Crystal  Space group  System  Method  Result
L12 trinickel silicide  -  +1% biaxial strain in the (001) plane  PET-OMat-S (machine-learned potential)  min. optical phonon freq. at Γ (imag. as negative) 185.0 cm^-1
BAs  -  sheet  DFT-PBEsol  CBM depth below vacuum 4.22 eV
Al8Ni3RbO17  R3m  -  DFT-r2SCAN  maximum spin magnetic moment on a single atom 1.050 μ_B
lithium monoboride  P63/mmc  +4.5% shear strain between [0001] and [1-100]  DFT-PBE  N(E) within ~0.2 eV of EF 0.142 states/eV per atom; strain energy 0.485 meV per atom; shear component of the stress tensor 0.301 GPa